r2SCAN+D3(BJ)-ATM gives tetragonal ordered LiIn$_{0.5}$Al$_{0.5}$S$_{2}$ (space group I-42m) an electron effective mass of 0.30 electron masses.
MS2 gives trigonal lead cadmium tin sulfide (PbCdSnS$_{3}$) (space group P3m1) (remark: doubtful) an electron effective mass of 0.27 electron masses.